compound, space group, system, functional, remark, isotropic ⁶⁹Ga hyperfine coupling a [MHz], axial ⁶⁹Ga hyperfine coupling b (A∥ = a + 2b) [MHz]
wurtzite GaN, #186, "Cu_Ga center, charge +1, spin 3/2, about C3v symmetry, nucleus: Ga with 4 N at 1.94 to 1.95 Å, 5.51 Å from the atom with the most spin, mean of 3 alike", DD-PBE0 on HSE06 geometries, the isotropic part lacks core polarization, -3.24, 0.15